Calculations on a Si atom (bonded to 3 Si at 2.33 to 2.35 Å and 1 Ge at 2.38 Å; 3.0 Å from the defect's centre; 0.7 Å into the Si0.5Ge0.5 from the interface) at interstitial H (charge +1; at the interface) in a stack of pseudomorphic Si0.5Ge0.5/Si(001) with HSE06 ΔSCF (remark: atoms' shifts narrowly missed their lab check; one small model of the interface; the frozen core made Si's shifts 12% too large in test molecules) yield a Si 2p core-level shift relative to the mean binding energy inside defect-free Si0.5Ge0.5 of 0.33 eV.
Calculations on a Si atom (bonded to 4 N at 1.66 to 1.86 Å; 3.1 Å from the defect's centre; 3.2 Å into the amorphous Si3N4 from the interface at the metal face (0001) of Al0.25Ga0.75N) at an N vacancy (charge +3; 5.3 Å into the amorphous Si3N4 from the interface at the N face (000-1) of Al0.25Ga0.75N) in a stack of Si3N4 on the polar faces of Al0.25Ga0.75N with PBEsol ΔSCF on HSE06 geometries (remark: atoms' shifts narrowly missed their lab check; one small model of the interface; includes a wider rearrangement of the stack; atoms move off their sites; the frozen core made Si's shifts 12% too large in test molecules) yield a Si 2p chemical shift from the average binding energy in the bulk-like region of the amorphous Si3N4 in the absence of the defect of 1.40 eV, an initial-state Si 2p CLS vs. the mean line of the defect-free a-Si3N4 interior of 1.45 eV and a final-state relaxation component of the silicon 2p photoemission shift from the average line inside the amorphous Si3N4 before the defect is introduced of -0.05 eV.
With HSE06 ΔSCF, we obtain for a Si atom (bonded to 2 O at 1.68 to 1.69 Å, 1 N at 1.71 Å and 1 Si at 2.36 Å; 1.4 Å from the defect's centre; 0.3 Å into the amorphous SiO2 from the interface) at an O vacancy (charge -2; 0.4 Å into the amorphous SiO2 from the interface) in a stack of SiO2 on Si3N4 (remark: atoms' shifts narrowly missed their lab check; one small model of the interface; the carrier is trapped on other atoms nearby; the frozen core made Si's shifts 12% too large in test molecules; includes this model's interface dipole) a Si 2p chemical shift from the average binding energy in the bulk-like region of the amorphous Si3N4 in the absence of the defect of -1.88 eV.
With HSE06 ΔSCF, we obtain for a Si atom (bonded to 1 O at 1.61 Å and 3 Si at 2.33 to 2.35 Å; bonded to the added O; 7.5 Å into the Si from the Si/SiO2 interface at the channel's upper face) at interstitial O (charge 0; 6.5 Å into the Si from the Si/SiO2 interface at the channel's upper face) in a stack of HfO2/SiO2 on Si(001) (remark: atoms' shifts narrowly missed their lab check; one small model of the interface; the frozen core made Si's shifts 12% too large in test molecules) a ΔBE(Si 2p) vs. the interior mean of defect-free Si of 0.55 eV.
With r²SCAN ΔSCF on HSE06 geometries, we obtain for a Si atom (bonded to 3 C at 1.86 to 1.97 Å; 1.8 Å from the defect's centre; 7.1 Å into the 4H-SiC from the interface) at a C vacancy (charge 0; 6.9 Å into the 4H-SiC from the interface) in a stack of 4H-SiC(11-20)/SiO2 interface structure (remark: atoms' shifts narrowly missed their lab check; one small model of the interface; the frozen core made Si's shifts 12% too large in test molecules) a Si 2p XPS peak shift toward higher binding energy relative to the mean line inside defect-free 4H-SiC of -0.47 eV.
With HSE06 ΔSCF, we obtain for a Si atom (bonded to 1 O at 1.62 Å and 3 Si at 2.31 to 2.32 Å; bonded to the added O; 8.7 Å into the Si from the other interface) at interstitial O (charge 0; 8.1 Å into the Si from the interface) in a stack of compressively strained SiO2/Si(001) (1.5% biaxial) (remark: atoms' shifts narrowly missed their lab check; one small model of the interface; the frozen core made Si's shifts 12% too large in test molecules) a ΔBE(Si 2p) vs. the interior mean of defect-free Si of 0.56 eV.
Calculations on a Si atom (bonded to 1 H at 1.49 Å, 1 O at 1.63 Å and 2 Si at 2.32 to 2.36 Å; bonded to the added H; 1.1 Å into the Si from the interface) at a regular Si-Si bond with added 2 H (charge 0; 1.0 Å into the Si from the interface) in a stack of Si4O5N2/Si(001) with PBEsol ΔSCF on HSE06 geometries (remark: atoms' shifts narrowly missed their lab check; one small model of the interface; a bond of the stack has broken; the frozen core made Si's shifts 12% too large in test molecules) yield a ΔBE(Si 2p) vs. the interior mean of defect-free Si of 0.89 eV, an initial-state component of the Si 2p binding-energy shift, referenced to the average peak position inside the pristine silicon of 0.37 eV and a screening contribution to the Si 2p binding-energy shift with respect to the average inside the silicon without the defect of 0.52 eV.
Calculations on a Si atom (bonded to 1 F at 1.67 Å and 2 O at 1.70 to 1.86 Å; bonded to the added F; 1.8 Å into the amorphous SiO2 from the interface) at an O vacancy with added 2 F (charge -2; 0.2 Å into the amorphous SiO2 from the interface) in a stack of HfO2 (monoclinic, (001) orientation) on SiO2 (amorphous) with PBEsol ΔSCF on HSE06 geometries (remark: atoms' shifts narrowly missed their lab check; one small model of the interface; atoms move off their sites; the frozen core made Si's shifts 12% too large in test molecules) yield an E_B(Si 2p, with defect) − E_B(Si 2p, same atom without defect) of -2.79 eV, a Si 2p chemical shift due to initial-state effects, relative to the same atom in the defect-free system of -2.64 eV and a final-state contribution to the Si 2p core-level shift relative to the same atom without the defect of -0.15 eV.
Calculations on a defect pair of boron incorporated on the carbon sublattice and phosphorus incorporated on the carbon sublattice in 4H-SiC (space group P63mc) (4H polytype, charge 0, on the C site with 4 Si at 1.89 Å and the C site with 4 Si at 1.88 to 1.90 Å, atom: Si with 2 C at 1.86 to 1.87 Å, 1 B at 1.89 Å and 1 P at 2.15 Å, 1.9 Å from the defect) with PBEsol ΔSCF on r²SCAN geometries (remark: such values missed their lab check; the frozen core may make Si's shifts 10 to 20% too large) yield a Si 2p binding energy shift with respect to the corresponding site in the pristine bulk of -0.73 eV and a Si 2p binding energy minus its site-averaged value in the defect-free lattice of -0.75 eV.
Calculations on a Si atom (bonded to 1 B at 2.07 Å, 2 Si at 2.35 to 2.36 Å and 1 Ge at 2.45 Å; bonded to the added B; 0.8 Å into the Si0.75Ge0.25 from the interface) at a Si dangling bond (backed by two O and one Si) with B in place of the Si (charge 0; 1.1 Å into the amorphous SiO2 from the interface) in a stack of SiO2/Si0.75Ge0.25(110) strained to Si with HSE06 ΔSCF (remark: atoms' shifts narrowly missed their lab check; one small model of the interface; the frozen core made Si's shifts 12% too large in test molecules) yield a Si 2p core-level shift relative to the mean binding energy inside defect-free Si0.75Ge0.25 of -0.12 eV.
Calculations on a Si atom (bonded to 3 O at 1.63 to 1.65 Å and 1 Si at 2.39 Å; 1.4 Å from the defect's centre; 4.1 Å into the amorphous SiO2 from the interface) at an O vacancy (charge 0; 3.0 Å into the amorphous SiO2 from the interface) in a stack of orthorhombic Hf0.5Zr0.5O2(100) film on an amorphous SiO2 substrate with r²SCAN ΔSCF on HSE06 geometries (remark: atoms' shifts narrowly missed their lab check; one small model of the interface; the alloy is an ordered stand-in; the frozen core made Si's shifts 12% too large in test molecules) yield an E_B(Si 2p, with defect) − E_B(Si 2p, same atom without defect) of -0.69 eV.